r²SCAN+rVV10 run on KCu2TcCl8 (potassium copper technetium chloride) (P-1) finished: energy separation to the next valence band of the same spin = 0.23 eV
r²SCAN+U+rVV10 run on Tl2Fe(CO3)2 (C2/m) finished: energy separation to the next valence band of the same spin = 1.43 eV
r²SCAN+U run on RaMn(SO4)2 (C2/m) finished: energy separation to the next valence band of the same spin = 0.08 eV
r²SCAN+U run on beta′-lithium nickel phosphate finished: energy separation to the next valence band of the same spin = 0.31 eV
r²SCAN+U run on SnVSbO6 (P-31c) finished: energy separation to the next valence band of the same spin = 0.00 eV
r²SCAN+rVV10 run on RbGdHgTe3 (rubidium gadolinium mercury telluride) (Cmcm) finished: energy separation to the next valence band of the same spin = 0.10 eV
r²SCAN+U run on Pb2MnTeO6 (Fm-3m) finished: energy separation to the next valence band of the same spin = 0.92 eV
r²SCAN+U run on hexagonal perovskite rubidium nickel chloride finished: energy separation to the next valence band of the same spin = 0.00 eV
r²SCAN run on Bi2NpMoO8 (Cmmm) finished: energy separation to the next valence band of the same spin = 0.22 eV
r²SCAN run on K3PdSc2O6 (potassium palladium scandium oxide) (C2/m) finished: energy separation to the next valence band of the same spin = 0.75 eV
r²SCAN run on Gd4O4(BO3)Cl (P21/c) finished: energy separation to the next valence band of the same spin = 0.00 eV
r²SCAN+U+rVV10 run on Cs2NaWCl6 (cesium sodium tungsten chloride) (Fm-3m) finished: energy separation to the next valence band of the same spin = 0.13 eV
r²SCAN+U run on Sr3Ca5Mn5Ti3O24 (P1) finished: energy separation to the next valence band of the same spin = 0.00 eV
r²SCAN run on LiNpO2(PO4) (P-1) finished: energy separation to the next valence band of the same spin = 0.00 eV, energy distance to the opposite-spin VBM = 0.71 eV
r²SCAN+rVV10 run on TlTcHBr6 (P1) finished: energy separation to the next valence band of the same spin = 0.04 eV
r²SCAN+rVV10 run on Eu2GeSe4 (P21) finished: energy separation to the next valence band of the same spin = 0.00 eV, energy distance to the opposite-spin VBM = 1.81 eV
r²SCAN+U run on SrNiSi2O6 (C2/c) finished: energy separation to the next valence band of the same spin = 0.03 eV
r²SCAN run on Gd5As2O10I (C2/m) finished: energy separation to the next valence band of the same spin = 0.00 eV
r²SCAN run on Na3Yb2(BO3)3 (Amm2) finished: energy separation to the next valence band of the same spin = 0.09 eV
r²SCAN+U run on K2MgMnF6 (potassium magnesium manganese fluoride) (P4/mmm) finished: energy separation to the next valence band of the same spin = 0.08 eV
r²SCAN+rVV10 run on KAgPuCl5 (potassium silver plutonium chloride) (C2/c) finished: energy separation to the next valence band of the same spin = 0.00 eV, energy distance to the opposite-spin VBM = 1.48 eV
r²SCAN+rVV10 run on CsGd2CuSeS3 (Cmcm) finished: energy separation to the next valence band of the same spin = 0.00 eV
r²SCAN+U run on Li3Mn2Cl7 (lithium manganese chloride) (Cmc21) finished: energy separation to the next valence band of the same spin = 0.02 eV
r²SCAN+rVV10 run on Cs3NaNp2Se6 (cesium sodium neptunium selenide) (C2/m) finished: energy separation to the next valence band of the same spin = 0.02 eV